Calculated properties

Task: estimate the r²SCAN result for LiFe₆Ge₄ (#166).
Answer: bulk modulus 125 GPa

Task: estimate the r²SCAN result for Zn₂In₂F₇ (#12).
Answer: bulk modulus 65 GPa

Task: estimate the r²SCAN result for Cu₅Zn₄Al (#123).
Answer: bulk modulus 136 GPa

Task: estimate the r²SCAN result for Hf₃O₃N₂ (#63).
Answer: bulk modulus 194 GPa

Q: What does r²SCAN give for Zr₄Ru₂In₅ (#10)?
A: The bulk modulus is 100 GPa.

Task: estimate the r²SCAN result for Ba₂AuAl₂ (#15).
Answer: bulk modulus 32 GPa

Q: What does r²SCAN give for V₅MnSi₂ (#115)?
A: The bulk modulus is 177 GPa.

Task: estimate the r²SCAN result for Ni₂Cu₃Zn₂ (#2).
Answer: bulk modulus 164 GPa